Simulation summary

detailed balance with unit sticking on RPBE//rev-vdW-DF2 run on Co(0001) with adsorbed CH3NC(CH3)NCH2 (remark: the same calculation in rev-vdW-DF2 missed its lab check on binding energies) finished: log10 k_des (s⁻¹) at 200 °C = 9.9, log10 k_des (s⁻¹) at 300 °C = 11.4, log10 k_des (s⁻¹) at 400 °C = 12.4
r2SCAN run on monoclinic ZrO2 (space group P21/c), Li on Zr's site finished: N_unpaired (q = +1) = 0.0, N_unpaired (q = 0) = 1, N_unpaired (q = -1) = 0.0, N_unpaired (q = -3) = 0.0, μ_Li in the PAW sphere at defect charge state q = 0 = 0.00 μB
HSE06 (relaxed in HSE06) run on interstitial H in amorphous InGaZnO4, mean over sites (remark: a learned potential made the glass; not checked against measurements; some of its traps are shallow in r2SCAN, and may ionise in a larger cell) finished: ΔE(hydride → OH beside 2 trapped e⁻, q = -1) = -0.35 eV
DD-RSH-CAM run on MgO (space group Fm-3m), C on Mg's site finished: no-phonon line energy for hole trapping by the defect in charge state +1 = 4.67 eV, reorganisation energy λ for hole capture by a centre of charge +1 = 2.39 eV, mean energy of the phonons coupled to hole capture by a centre of charge +1 = 100 meV, lower bound on the HR factor for hole capture at charge +1 = 23.9, crossing-point barrier for nonradiative multiphonon hole capture by the center in charge state +1 = 0.55 eV, Eem (radiative h⁺ capture, initial charge +1) = 2.29 eV
r2SCAN run on ZnS (space group F-43m), cleavage on the (110) plane, cut between atomic planes 1.91 Å apart, with Zn and S outermost on both sides (remark: on a k-mesh that may miss the band edges) finished: calculated Eg with the two halves rigidly pulled apart by 0.15 Å = 2.64 eV, calculated Eg with the two halves rigidly pulled apart by 0.3 Å = 2.58 eV, calculated Eg with the two halves rigidly pulled apart by 0.45 Å = 2.52 eV, calculated Eg with the two halves rigidly pulled apart by 0.51 Å = 2.50 eV, calculated Eg with the two halves rigidly pulled apart by 0.6 Å = 2.46 eV, calculated Eg with the two halves rigidly pulled apart by 0.8 Å = 2.38 eV
LC-ωPBE-D3(BJ)/SMD//B3LYP-D4 run on H3PO4-assisted hydrolysis of the Si-O bond in SiF3-OB(OH)2 (a borosilicate glass cluster model) in aqueous solution, 3 further explicit waters, etchant at 1 mol/L, associative path (remark: this method missed its lab check) finished: Gibbs free energy barrier at 25 °C (largest rise from the reactants or any preceding minimum) = 44.8 kJ mol⁻¹, per-bond log10 TST rate (rate in s⁻¹) for 1 M etchant at T = 25 °C = 4.9
rev-vdW-DF2 run on surface-bound SiI3 on silicon-terminated NiSi2(111) (remark: this method missed its lab check; some starts fell apart, so it may be short-lived) finished: ΔE_form with HI, SiH4 and H2 gases as the energy reference = -3.40 eV
optB88-vdW//rev-vdW-DF2 run on dissociation of adsorbed SiCl into adsorbed Cl and Si on Ni(111) (remark: not checked against measurements) finished: reaction energy at infinite separation of the adsorbed species = 0.03 eV
optB88-vdW//rev-vdW-DF2 run on the reaction cyclo[CCCCHCHCH]* → CCHCHCHCC* on Ru(10-15) (remark: the same calculation in rev-vdW-DF2 missed its lab check; no saddle, as the path falls straight to the products) finished: barrier along the proposed path, relative to the adsorbed reactant = 0.48 eV
B2GP-PLYP-D3(BJ)//ωB97X-D3(BJ) run on dissociative ionization of gaseous Si(CF3)Cl3 to SiCl3⁺ + CF3 + 2e⁻ by electron impact (remark: not checked against measurements) finished: thermochemical threshold Eth(0 K) = 11.35 eV
transition-state theory on r²SCAN+rVV10 run on pristine (100) surface of TiN, tricarbonyl(2,3-dimethylbutadiene)ruthenium adsorbed on a full inhibitor layer of butanal (bound by butanal → C4H7O* + ½ H2; 5.6 per nm²), less one molecule per cell,, 1.78 nm² cell (remark: not checked against measurements; its electronic state is in doubt; with estimated vibrations) finished: 150 °C rate constant for desorption as the intact molecule, as log10(k/s⁻¹) = 12.3
a collision-limit estimate on PBE0-D3(BJ) run on the gas-phase reaction BiH2Cl → BiH2 + Cl (remark: not checked against measurements) finished: log10 of an upper bound on the high-pressure rate constant in s⁻¹ at 200 °C = -16.9, log10 of an upper bound on the high-pressure rate constant in s⁻¹ at 300 °C = -11.2, log10 of an upper bound on the high-pressure rate constant in s⁻¹ at 400 °C = -7.2
HSE06 ΔSCF on r²SCAN+rVV10 geometries run on (101) facet of SiO2 in the α-cristobalite phase capped with 4.9 F per nm², N atom (bonded to 2 C and Si, and to Si of the surface) of intact adsorbed SiMe3(NMe2), coverage 0.61 per nm² (remark: not checked against measurements) finished: N 1s BE shift referenced to N attached to 2 C and one Si in TMSDMA vapor = 2.13 eV
r²SCAN+rVV10 run on t-HfO2 (001) slab in vacuum (P42/nmc, 6 cation layers), indexed on a 3.6 × 3.6 × 5.2 Å cell, 1×2 cell, bare (remark: not checked against measurements; it may have no barrier to the lower form; only metastable; the k-mesh can miss a band edge) finished: ionisation potential averaged over the two faces = 7.68 eV, Eea averaged over the two sides = 3.48 eV, calculated band gap (counting any surface states) = 4.21 eV
r²SCAN+rVV10 run on SiMe3Cl adsorbed on Si(100)-(2×1), with one F on each dimer atom, coverage 0.85 per nm², intact finished: net QTAIM charge of the adsorbate = 0.07 e, vacuum level shift upon adsorption = -0.92 eV
harmonic transition-state theory on r²SCAN+rVV10//rev-vdW-DF2 run on reaction Ir(EtCp)(cod)* + O* → Ir(cod)* + cyclo[C(CH2CH3)(O)CHCHCHCH]* on Ir(111) precovered with 5.0 O per nm², 1.61 nm² cell, cod: 1,5-cyclooctadiene (remark: the same calculation in rev-vdW-DF2 missed its lab check on clean surfaces' barriers; only an estimate, as no saddle converged; may be too fast, as any rise to the separated fragments isn't counted; DFT didn't follow the whole path) finished: log10 of the forward rate constant in site⁻¹ s⁻¹ at 200 °C and unit coverages = -6.6, log10 of the forward rate constant in site⁻¹ s⁻¹ at 300 °C and unit coverages = -3.2, log10 of the forward rate constant in site⁻¹ s⁻¹ at 400 °C and unit coverages = -0.8